First-principles data

We ran r2SCAN meta-GGA on Mo2Ga4Al3 (C2/m) and found that its mean Bader charge on molybdenum atoms is -0.86 e, its mean Bader charge on gallium atoms is -0.40 e and its mean Bader charge on aluminum atoms is 1.11 e.

When Bi2Au2K3Rb (Pm, No. 6) is calculated with r2SCAN+rVV10, the mean Bader charge on rubidium atoms is 0.72 e, the mean Bader charge on potassium atoms is 0.75 e, the mean Bader charge on gold atoms is -0.70 e and the mean Bader charge on bismuth atoms is -0.79 e.

We ran r2SCAN meta-GGA on PtFeP (P4/nmm, No. 129) and found that its mean Bader charge on iron atoms is 0.44 e, its mean Bader charge on platinum atoms is -0.19 e and its mean Bader charge on phosphorus atoms is -0.25 e.

We ran r2SCAN meta-GGA on Sr2Au6ZnAl (C2/m) and found that its mean Bader charge on strontium atoms is 1.50 e, its mean Bader charge on gold atoms is -0.88 e, its mean Bader charge on zinc atoms is 0.42 e and its mean Bader charge on aluminum atoms is 1.89 e.